Computed values

Crystal; Space group; Functional; Incompressibility [GPa]
CoGa2; Fddd; r2SCAN+rVV10; 142
NaZr2N3; P63/mmc; r2SCAN; 139
BaCo2B2; I4/mmm; r2SCAN; 106
La4Ni2GaSi3BrF; R3m; r2SCAN+rVV10; 72
ZnInGeAs3; Cm; r2SCAN+rVV10; 67
Cs2La2Ti3O10; I4/mmm; r2SCAN+U; 66
Rb3Ni3In5; P-6m2; r2SCAN+rVV10; 13
CaPd3; Pm-3m; r2SCAN; 111
LiTa5Os4; C2/m; r2SCAN; 253
Tl2SnAs2O6; P-3m1; r2SCAN+rVV10; 52
NaBa2La4Ni2Zn16Si2; I4/mmm; r2SCAN+rVV10; 39
ordered Ba0.5Sr4.5Be2TiN6; P4/nmm; r2SCAN; 88
Hf6Sn2C; Fm-3m; PBEsol; 138
Ba4Sc3TcO12; R-3m; r2SCAN; 128
CsHf4O7N; Cm; r2SCAN; 137
La2Al2B9; I4/mmm; r2SCAN; 141
magnesium orthostannate (Mg2SnO4); P4122; r2SCAN+rVV10; 150
NaLaTi2O6; Cmcm; r2SCAN; 184
Hf3Zr5O15; P1; r2SCAN; 169
Fe8AuAl; R3m; r2SCAN; 161
Hf2In2N; R-3m; r2SCAN; 118
ordered Ga0.5Al1.5O3; Pc; r2SCAN; 250
Cs3Mo2O8; C2/m; r2SCAN+U; 21
BaBiInS4; Pnma; r2SCAN+rVV10; 65
Lu7BiO12; C2/c; r2SCAN; 159
CsTa3Si6N12; P-62m; r2SCAN; 109
GaZr4P2Se4; P2/m; r2SCAN; 41
KCuTe; P63/mmc; r2SCAN; 33
Na2Mo3S4; P-1; r2SCAN; 53
LaYPd5Si2; P4/mmm; r2SCAN; 130
Ra5Hg3Sb; Cmmm; r2SCAN+rVV10; 21
RbNaCaLu4O8; Cmc21; r2SCAN; 113